Simulation summary

Formula & System & Functional & Remark & Transition-state Ru–C bond length for the bond being broken [Å] & Forming C-H bond distance at the TS [Å] & Magnitude of the imaginary vibrational wavenumber at the saddle point, slab kept rigid [cm^-1] & Bader charge on the adsorbate in the transition state (net) [e] & ZPE(TS) − ZPE(reactant state) [eV] \\
\hline
reaction Ru(dmpd)2* + H* → Ru(dmpd)* + Hdmpd* on Ru(0001) & Hdmpd: 2,4-dimethyl-1,3-pentadiene, dmpd: 2,4-dimethylpentadienyl & rev-vdW-DF2 & the saddle is only one stage's, and another may be higher; DFT didn't follow the whole path & 2.15 & 1.64 & 767 & -0.30 & -0.12 \\